Calculated properties

1. PrMnO<sub>3</sub> [Pnma, orthorhombic]: r2SCAN meta-GGA Mn local moment (4f moments not included) 3.39 μB